Simulation summary

Formula & Symmetry & System & experiment & Theory & Result \\
\hline
Cu2ScMg & Fm-3m, #225 & - & - & r2SCAN meta-GGA & density of states within about 0.2 eV of the Fermi energy 0.605 states/eV per atom; ⟨vF⟩ 5.528 10⁵ m/s; direction-averaged Drude plasma frequency 5.763 eV; ⟨ρλ⟩ (orientational average) 9.229 10⁻¹⁶ Ω m² \\
B1 HfC & - & +1.5% [110] uniaxial strain, lateral dimensions fixed & unstrained HfC (Fm-3m): resistivity = 40 μΩ cm (ceramic) & DFT (PBEsol) & ρ(300 K) 14.5 μΩ·cm \\